First-principles data

HSE06 hybrid DFT run on Ga2ZrBr6 [P21/c] finished: calculated bandgap = 2.8 eV
r2SCAN meta-GGA run on La3RuAg2 [No. 10] finished: average Bader volume of La = 23.4 Å3, average Bader volume of Ru = 27.6 Å3, average Bader volume of Ag = 28.6 Å3
r2SCAN meta-GGA run on Zr4AuGaC2 [No. 187] finished: ε_1 at 633 nm = 1.7, imaginary permittivity ε″ at 633 nm = 15
r2SCAN meta-GGA run on NiRh4ZnIn2 [No. 123] finished: nickel 3d occupation number per atom = 8.6, E_F-referenced center of mass of the occupied Ni 3d partial DOS = -2.37 eV, rhodium 4d occupation number per atom = 8.5, E_F-referenced center of mass of the occupied Rh 4d partial DOS = -2.34 eV, zinc 3d occupation number per atom = 10, E_F-referenced center of mass of the occupied Zn 3d partial DOS = -7.10 eV
r2SCAN meta-GGA run on K3Ba2AmO6 [No. 12] finished: average Bader volume of K = 20.6 Å3, average Bader volume of Ba = 25.0 Å3, average Bader volume of Am = 15.0 Å3, average Bader volume of O = 17.1 Å3
r2SCAN meta-GGA run on LaMg6Ag [No. 166] finished: volume-normalized absorption cross section of a small nanosphere in water (400–700 nm) = 15 μm²/μm³, volume-normalized absorption cross section of a small nanosphere in water (700–1350 nm) = 3.4 μm²/μm³
r2SCAN meta-GGA run on Ti2CoAl3 [No. 194] (remark: metallic, and in good metals electrons carry most of the heat) finished: Pugh's ductility index (B/G) = 1.35, longitudinal elastic wave velocity (v_l) = 7.80 km/s, transverse elastic wave velocity v_t = 4.76 km/s, average acoustic velocity = 5.26 km/s, Debye temperature = 638 K, minimum lattice thermal conductivity = 1.6 W/m·K
r2SCAN meta-GGA run on Y2Ga2Al [P4/mbm] finished: perceptual lightness L* = 75, CIELAB a* = 1, CIELAB b* = -4, chroma (C*_ab) = 4
r2SCAN+U shifted to the HSE06 gap run on ZnMnF6 [No. 163] finished: absorption threshold for vertical transitions at α = 1 μm⁻¹ = 4.90 eV, calculated absorption onset energy minus bandgap = 0.10 eV, absorption threshold for vertical transitions at α = 10 μm⁻¹ = 5.05 eV, α_dir(589 nm) = 0.00 per μm, ideal solar cell efficiency η (thickness L = 0.5 μm, direct absorption) = 0.0 %
r2SCAN meta-GGA run on Ca2Au7Zn2 [No. 12] finished: interband imaginary permittivity ε″ at 0.5 eV = 101, interband imaginary permittivity ε″ at 0.75 eV = 53, interband imaginary permittivity ε″ at 1 eV = 37, interband imaginary permittivity ε″ at 1.25 eV = 27, interband imaginary permittivity ε″ at 1.5 eV = 18, interband imaginary permittivity ε″ at 2 eV = 10
r2SCAN + SOC run on HfSnS4 [No. 12] finished: magnitude of the valence-band spin splitting = 0.00 meV, spin-splitting coefficient α_VB = 0.00 eV Å, spin splitting Δ_CB = 0.00 meV, spin-splitting coefficient α_CB = 0.00 eV Å
r2SCAN+rVV10 run on SrSn5Br12 [No. 12] finished: E_f = -1.0 eV/atom
r2SCAN meta-GGA run on HoCo3Cu2 [No. 191] finished: smallest cobalt–cobalt separation d_min = 2.42 angstrom, first-neighbor distance r(Co–Cu) = 2.48 angstrom, first-neighbor distance r(Ho–Cu) = 2.80 angstrom
r2SCAN+U run on Ag2MnF8 [C2/m] finished: electron density-of-states effective mass = 12 m0, effective density of states at the conduction band edge at 300 K = 1.1e+21 cm⁻³, E(next same-spin CB) − E(lowest CB) = 0.06 eV, hole eff. mass = 2.9 m0, valence-band density-of-states effective mass = 6.4 m0, effective valence band density of states (300 K) = 4.1e+20 cm⁻³
r2SCAN meta-GGA run on MoFe2ZnN [No. 123] finished: ρ × λ (worst axis) = 20.1 ×10⁻¹⁶ Ω m²
r2SCAN meta-GGA run on SrCaGa2Sn2 [P63/mmc], 119Sn Mössbauer spectrum finished: δ(Sn) relative to CaSnO3 or SnO2 = 1.90 mm/s, nuclear quadrupole splitting of Sn = 0.43 mm/s, electric field gradient V_zz at Sn = -5.23 ×10²¹ V/m², quadrupole asymmetry parameter for tin = 0.00